Computed values

crystal  symmetry  system  theory  nuclear quadrupole coupling constant C_Q of ⁴⁷Ti [MHz]  atomic spin population (Voronoi partitioning) [electrons]
anatase TiO₂  I4₁/amd  Y_Ti-N_O complex, charge +1, spin 1/2, about Cs symmetry, nucleus: Ti with 5 O at 1.79 to 2.03 Å and 1 N at 2.13 Å, 2.13 Å from the atom with the most spin  r2SCAN on HSE06 geometries  31.3  -0.007